Calculated properties

1. Zn_2 on Si(111) terminated with 1 ML CH3, counted as one CH3 per top Si atom, lowest flat-lying form: r²SCAN+rVV10 minimum Zn-Zn interatomic distance in the cluster 2.94 angstrom, nearest-neighbor distance to a surface H atom 3.02 angstrom, net Bader charge of the cluster 0.04 e, Hirshfeld net spin population N↑ − N↓ of the cluster 0.0 μB, E_adh (vs. isolated cluster at its as-adsorbed geometry, positive if bound) 0.25 eV